DFT results

At the r²SCAN level, SiC (silicon carbide) (F4̄3m) (in biaxial tension in (111), equal strains in the plane, free along its normal) shows an in-plane normal stress (along [1-10], at the highest stress, positive in tension) of 47.8 GPa, an in-plane normal stress (perpendicular to [1-10] in the plane, at the highest stress, positive in tension) of 47.8 GPa, a shortest Si-C distance (among the unstrained crystal's neighbours, at the highest stress) of 1.86 Å and a longest Si-C distance (among the unstrained crystal's neighbours, at the highest stress) of 2.21 Å.